PbBi2Te2Se2 (space group P2/m, no. 10), +1.5% [100] uniaxial strain by r2SCAN+rVV10 -> a-axis lattice constant 7.557 Å, b lattice parameter 4.312 Å, unit cell dimension c 14.13 Å, theoretical density 7.629 g/cm3, nearest-neighbor distance averaged over all atoms 3.012 Å, minimum distance from Se to its nearest neighbors 2.868 Å